DFT results

- CoNi2Cu [P2/m], -1.2% biaxial strain in the (010) plane: PBEsol largest Ni–ligand distance in the first coordination shell 2.464 Å
- NiSi [Pmmn], -2.4% uniaxial strain parallel to [010]: PBEsol largest Ni–ligand distance in the first coordination shell 2.643 Å, average strain perpendicular to the loading direction 1.244 %
- Fe₂PtNi [P2/m], -1.5% uniaxial strain parallel to [010]: PBE largest Ni–ligand distance in the first coordination shell 2.629 Å, average strain perpendicular to the loading direction 0.460 %
- PdNiGe₂ [Pmn2₁]: PBE largest Ni–ligand distance in the first coordination shell 2.981 Å